DFT results

[HISS] N on O's site with added F near the interface of amorphous HfO2 on amorphous In2O3, 2.3 Å into the amorphous In2O3 from interface 1 (remark: one site in one model; includes a wider rearrangement of the stack; an unsure charge correction; its depth differs with its charge; not checked against measurements): energy required to remove the F atom to a free atom, with the Fermi level at the VBM of amorphous In2O3 = 2.63 eV, dissociation energy for release of a free F atom, E_F at midgap of a-In2O3 = 4.16 eV